Computed values

Crystal; Case; Functional; Remark; Harmonic wavenumber [cm-1]
low-cristobalite SiO2(101) (single-silanol coverage: 4.9 nm⁻²); band of the Si-O stretch of OH bonded to Hf and Si (one mode per cell) at the reacting site before the step O-HfCl3* + iPrOH → O-HfCl2(OiPr)* + HCl (earlier: HfCl4 binds at O-H and loses Cl as HCl), in-plane cell area of 1.6 nm²; DFT-PBEsol; "such values missed their lab check in r2SCAN+rVV10; less sure, as it couples to atoms that were held"; 809
amorphous HfO2 surface model (OH coverage = 6.7 nm⁻²); band of the O-H stretch of weakly hydrogen-bonded OH bonded to two Hf (one mode per cell) at the reacting site after the step O-H* + O-HfCl3* → (O)2HfCl2* + HCl (earlier: HfCl4 binds at O-H and loses Cl as HCl), in-plane cell area of 1.2 nm²; rev-vdW-DF2; "such values missed their lab check in r2SCAN+rVV10; one small patch, and a learned potential made the glass; the product may have lower forms"; 3497